Calculated properties

| Formula | Space group | System | Method | Remark | Principal component of A(¹⁷⁷Hf) with the smallest absolute value [MHz] | ¹⁷⁷Hf principal hyperfine coupling constant (middle by magnitude) [MHz] | ¹⁷⁷Hf HFC principal value A_ii (greatest in magnitude) [MHz] |
|---|---|---|---|---|---|---|---|
| monoclinic HfO₂ | P2₁/c | interstitial Ti atom (Tiᵢ), charge +3, spin 1/2, about C1 symmetry, nucleus: Hf with 7 O at 1.99 to 2.34 Å and 1 Ti at 2.57 Å, 2.57 Å from the atom with the most spin | HSE | hardly checked against measurements for such a metal; the isotropic part lacks core polarization | -1.20 | -2.93 | 12.7 |